First-principles data

According to HISS, an O vacancy near the interface of Hf0.5Zr0.5O2/SiO2 on the Si(001) substrate (0.1 Å into the amorphous SiO2 from interface 2, the first interface of SiO2 with Hf0.5Zr0.5O2) (remark: one site in one model; the same calculation in HSE06 missed its lab check) has a thermodynamic transition level ε(+2/+1) relative to the Si valence band maximum of 1.06 eV and a thermodynamic transition level ε(+1/0) relative to the Si valence band maximum of 1.31 eV.
At the PBEsol on HSE06 geometries level, the Mg_Ga–Fe_Ga complex in Ga1 N1 (charge -1, spin 5/2, about Cs symmetry, nucleus: Mg with 4 N at 2.03 to 2.05 Å, part of the defect, 3.16 Å from the atom with the most spin) (remark: the isotropic part lacks core polarization) shows an isotropic part of the ²⁵Mg hyperfine tensor of -0.53 MHz and an axial component b of the ²⁵Mg hyperfine tensor (A∥ = A_iso + 2b) of -0.17 MHz.
At the non-spin-polarized r2SCAN+rVV10//rev-vdW-DF2 in VASP level, the reaction Al(N(CH3)2)2* → Al(N(CH3)2)* + N(CH3)2* on RuAl(110) (remark: the same calculation in rev-vdW-DF2 missed its lab check; these minima needn't be the lowest) shows a forward reaction barrier relative to the local minimum directly before the TS of 0.250 eV and an intrinsic reverse barrier from the local minimum adjoining the transition state on the product side of 0.401 eV.
According to binary-encounter-Bethe (BEB) theory on Hartree-Fock orbitals with an ωB97M-V threshold, gaseous La(iPr-fmd)3 (name: tris(N,N'-diisopropylformamidinato)lanthanum) (remark: not checked against measurements) has a peak total electron-impact ionisation cross-section of 70.9 Å² and an electron energy at which the ionization cross section peaks of 76 eV.
According to r2SCAN, a Zn atom (bonded to 4 O; 2.70 Å from the defect) at an O vacancy holding two H (charge +2; as one H on metal and a hydroxyl; the missing O was bonded to 2 Ga and 1 Zn; nearest metals Zn at 1.7 Å, Ga at 1.8 Å, Ga at 3.1 Å, Ga at 3.3 Å and Ga at 3.3 Å) in amorphous oxide of Ga and Zn in the atomic ratio 2:1 (remark: such values missed their lab check; a learned potential made the glass; includes a lasting rearrangement of the glass; the sign means little, as η is near 1) has a nuclear quadrupole coupling constant C_Q of ⁶⁷Zn of 27.4 MHz and an EFG tensor asymmetry of 0.96.
At the optB86b-vdW on r2SCAN geometries level, Na_Al in Al1 N1 Ti2 (P6_3/mmc) (remark: not checked against measurements) shows a Na impurity formation energy, referenced to bulk Na and bulk Al of 3.01 eV.
According to LAK on r2SCAN geometries, an O atom (bonded to 2 Ga and 1 Zn; 2.41 Å from the defect) at interstitial H (charge -1; as H on metal; nearest metals Zn at 1.7 Å, Ga at 1.9 Å, Zn at 2.1 Å, Ga at 2.4 Å and Zn at 2.9 Å) in amorphous In-Ga-Zn oxide (In:Ga:Zn = 1:3:6) (remark: such values missed their lab check; a learned potential made the glass; usually not the lowest form at this charge) has an electric quadrupole coupling constant C_Q of the O-17 nucleus of 4.90 MHz.
At the rev-vdW-DF2//r2SCAN+rVV10 level, the reaction NH3(g) → NH2* + H* (dissociative adsorption; NH2 goes to the In atom and H to the N atom) at two bonded surface atoms (bare In and bare N) on clean (10-10) face of GaN (1.32 nm² supercell) (remark: r2SCAN+rVV10 missed its lab check on barriers) shows a ΔE‡ (from the adsorbed state) of 0.83 eV, a transition state energy with respect to the isolated reactants of -0.70 eV and a ΔE‡_rev of 1.12 eV.